Calculated properties

The reaction In-O + HCl → In-Cl + H-O of one molecule with one In-O bond in amorphous-phase InGaZnO4 (on average for 3 bonds taken as representative) was studied in r2SCAN+rVV10 (remark: this method missed its lab check on reaction energies; a learned potential made the glass; the search is unsure in glasses with a metal; at some sites the attacked bond doesn't fully break), where its energy of the product minus that of the free molecule plus the empty glass equals 0.82 eV.